Co2 O6 Te1 in No. 162 by r²SCAN+U => calculated density 5.44 g/cm^3, formation energy ΔEcp relative to the most competing phases 68 meV atom⁻¹
Ba2 Fe5 O10 in No. 1 by r²SCAN+U => calculated density 4.88 g/cm^3, formation energy ΔEcp relative to the most competing phases 90 meV atom⁻¹